| formula | case | method | remark | binding energy Eb of the zinc 2p3/2 level with respect to the vacuum level of the surface without adsorbates (calibrated to one measured line) [eV] |
|---|---|---|---|---|
| hydroxylated w-ZnO(0001) with a bridging OH coverage of 5.6 nm⁻² | surface Zn atom (bonded to 3 O, and to O of the adsorbate; 1.2 Å below the adsorbate-free surface's top heavy atom) beside the adsorbed product of the step O-SnCl3* + H2O → O-SnCl2(OH)* + HCl (earlier: SnCl4 binds at O-H and loses Cl as HCl), coverage 0.92 per nm² | r²SCAN ΔSCF on r²SCAN+rVV10 geometries | its lab check passed, but had no case like this; the slab has an unscreened polarization field; the slab's own field lowers the top's lines by roughly 0.2 eV against the substrate's; its calibration, in a metal, may not carry over; the product may have lower forms | 1024.32 |